Simulation summary

Ru3Be (space group P4/mmm, no. 123)
functional: time-dependent r2SCAN
main peak of electron energy loss by TDDFT: 29.2 eV

Li2MgGeS4 (space group Pmn2_1, no. 31)
functional: time-dependent r2SCAN
main peak of electron energy loss by TDDFT: 17.8 eV

RhIr (space group Fd-3m, no. 227)
functional: time-dependent r2SCAN
main peak of electron energy loss by TDDFT: 34.1 eV

Os2Rh (space group Cmcm, no. 63)
functional: time-dependent LDA
main peak of electron energy loss by TDDFT: 31.7 eV

BaMgS4 (space group P2_1/c, no. 14)
functional: time-dependent LDA
main peak of electron energy loss by TDDFT: 22.2 eV

TcOs3Pt2Be2 (space group P4mm, no. 99)
functional: time-dependent r2SCAN
main peak of electron energy loss by TDDFT: 29.4 eV

Rb2NaAlCl6 (space group Fm-3m)
functional: time-dependent LDA
main peak of electron energy loss by TDDFT: 22.1 eV

Cs2LiAlBr6 (space group Fm-3m, no. 225)
functional: time-dependent LDA
main peak of electron energy loss by TDDFT: 20.0 eV

Cs2ThCl6 (space group P-3m1)
functional: time-dependent LDA
main peak of electron energy loss by TDDFT: 23.0 eV

ReAlSi (space group P4/nmm)
functional: time-dependent LDA
main peak of electron energy loss by TDDFT: 21.9 eV

NbRhB (space group Pnma)
functional: time-dependent LDA
main peak of electron energy loss by TDDFT: 24.7 eV

WC-type osmium monoboride
functional: time-dependent LDA
main peak of electron energy loss by TDDFT: 30.3 eV